Calculated properties

## InGeTe2 (space group R-3m)
r2SCAN+rVV10 results
formation energy: -0.19 eV/atom